formula	system	functional	result
the gas-phase protolysis NbI5 + N2H4 → Nb(NH2NH)I4 + HI	-	ωB97X-D3(BJ)	Nb-N distance (new bond in the first product) 1.92 Å; Nb-N Mayer bond order (new bond in the first product) 1.53; Hirshfeld charge on the Nb in the first product 0.52 e; H-I distance (new bond in the second product) 1.61 Å; H-I Mayer bond order (new bond in the second product) 0.99
gaseous Nb(NtBu)H⁺	doublet, cation of: (tert-butylimido)hydridoniobium	ωB97X-D3(BJ)	Nb-N distance 1.690 Å; Nb-H distance (center to ligand) 1.737 Å; H-Nb-N angle 95 degrees
second intermediate in the aqueous cleavage of the Nb-N bond of NbO(OH)2-NHNbO(OH)2 (a cluster model of the oxidised surface of a nitride of Nb) by H2O2 (keeping its O-O bond)	3 further explicit waters, etchant at 1 mol/L, a path on which the metal first binds the new group; at this point: with the bond whole and a new group other than water on the metal	B3LYP-D4/C-PCM	Nb-N distance (bond to the leaving group) 2.228 Å
the gas-phase ligand exchange NbCl5 + SiH3N(CH3)2 → Nb(N(CH3)2)Cl4 + SiH3Cl	-	ωB97X-D3(BJ)	Nb-N distance (new bond in the first product) 1.88 Å; Nb-N Mayer bond order (new bond in the first product) 1.28; Hirshfeld charge on the Nb in the first product 0.76 e; Si-Cl distance (new bond in the second product) 2.05 Å; Si-Cl Mayer bond order (new bond in the second product) 1.13; Hirshfeld charge on the Si in the second product 0.34 e